Calculated properties

Q: What does rev-vdW-DF2 give for cyclo[C(C(CH2)2)CH(O)CHC(CH2)CHCH](ads) + O(ads) → cyclo[C(C(CH2)2)CH(O)CHC(CH)CHCH](ads) + OH(ads) on Ru(0001) (remark: not checked against measurements)?
A: The reaction energy (each species adsorbed separately) is 1.15 eV.